DFT results

r2SCAN+rVV10+SOC run on BaAg2SiSe2Te2 (space group C2, monoclinic) finished: computed direct band gap = 0.768 eV
DFT-r2SCAN run on NaBaNb2O6 (space group P4/mmm, tetragonal), strontium-on-barium substitution (Sr_Ba), doped with 25% strontium finished: DOS within ~0.4 eV of E_F = 0.182 states/eV per atom
DFT-HSE06 run on NaBiHf2O6 (space group R3) finished: lattice parameter a = 5.704 angstrom, lattice constant c = 14.35 angstrom
PET-OMat-S (machine-learned potential) run on Nb6Mo5Co (space group C2/m, monoclinic), neutral cobalt on the niobium site (Co_Nb) (next to 1 Co and 7 Mo), relative to the pure elements, supercell of 24 atoms finished: defect formation energy = 1.41 eV
DFT-PBEsol run on HfZr5In6 (space group Immm, orthorhombic) finished: ΔE_f = -0.37 eV/atom
rVV10 run on PVS4 (space group P-1, triclinic) finished: DOS within ~0.4 eV of E_F = 0.368 states/eV per atom, maximum local spin moment = 1.064 Bohr magnetons
r2SCAN+D4 run on KSrCaBiO5 (space group Imm2, orthorhombic) (remark: doubtful) finished: orientationally averaged effective hole mass (harmonic average) = 2.357 m_0
DFT-HSE06 run on LaNi2Ga (space group P63/mmc), (10-10) surface, 7.2 Å film (remark: doubtful: it includes the strain energy of another functional's geometry) finished: E_surf = 1.52 J/m2
HISS run on Ni6AuAg3In2 (space group P3m1, trigonal), neutral gold on the indium site (Au_In) (13-fold site), periodic cell with 36 atoms finished: DOS within ~0.4 eV of E_F = 0.418 states/eV per atom
r2SCAN+rVV10 run on WCo4Al (space group P-3m1, trigonal), (10-10)-oriented surface, film 4.0 angstroms in thickness finished: E_vac − E_F = 4.55 eV
r2SCAN+SOC run on Fe5Si (space group P-3m1, trigonal) finished: DOS within ~0.2 eV of E_F = 0.701 states/eV per atom, maximum local spin moment = 2.565 Bohr magnetons, magnitude of the largest atomic orbital magnetic moment = 0.051 Bohr magnetons
PET-OMAD-S (machine-learned potential) run on Hf6HgBi2 (space group P-62m, hexagonal) finished: ΔE_f = -0.16 eV/atom
DFT-PBEsol run on Ge2Si5C (space group Amm2), N substituting for C, 1 in 4 finished: DOS within ~0.4 eV of E_F = 0.183 states/eV per atom
rVV10 run on HfSnPtSe6 (space group Cm, monoclinic), 2D form, thickness of 2 layers (remark: doubtful) finished: CBM depth below vacuum = 4.99 eV
MS1 run on LaAl3O6 (space group C2/c, monoclinic), (001)-oriented surface, film 8.2 angstroms in thickness finished: ionization energy = 6.05 eV
r2SCAN+SOC run on Pt4Cu3Al3 (space group P1, triclinic), neutral platinum-site vacancy (V_Pt) (next to 3 Al, 5 Cu and 3 Pt), relative to the pure elements, supercell of 30 atoms (remark: doubtful: it includes the strain energy of another functional's geometry) finished: defect formation energy = 2.07 eV
HISS run on Ga2SiSe (space group I-42d, tetragonal), (110)-oriented surface, film 6.0 angstroms in thickness finished: computed bandgap energy = 0.99 eV
MACE-MPA-0 (machine-learned potential) run on Ba3La4O9 (space group R3, rhombohedral) finished: elastic stiffness c44 = 21.29 GPa, VRH Poisson's ratio = 0.342, longitudinal sound speed in the polycrystalline material = 4.663 km/s, polycrystalline transverse sound velocity = 2.284 km/s, Debye characteristic temperature from elastic data = 280.8 K
DFT-r2SCAN run on NiCu2Sn4 (space group C2/m, monoclinic), (001)-oriented surface, film 10.3 angstroms in thickness finished: E_surf = 0.70 J/m2
HISS run on Ba3Ag4Sn2 (space group C2/m, monoclinic), (010)-oriented surface, film 4.8 angstroms in thickness finished: computed bandgap energy = 0.00 eV
DFT-HSE06 run on Ca2CdAs2 (space group Cmc21, orthorhombic), (100)-oriented surface, film 8.6 angstroms in thickness finished: E_surf = 0.93 J/m2
SevenNet-l3i5 (machine-learned potential) run on Ti3Ni4Ge2Si2 (space group Immm, orthorhombic) finished: average volume per atom = 13.5 A^3/atom
r2SCAN+SOC run on MoP (space group P3m1, trigonal), niobium-on-molybdenum substitution (Nb_Mo), site fraction 1/18 (remark: doubtful: it includes the strain energy of another functional's geometry) finished: substitution energy E_sub = -0.65 eV
DFT-r2SCAN run on Hf3Co2Cu (space group P4/mmm, tetragonal), (110)-oriented surface, film 8.9 angstroms in thickness finished: E_vac − E_F = 3.93 eV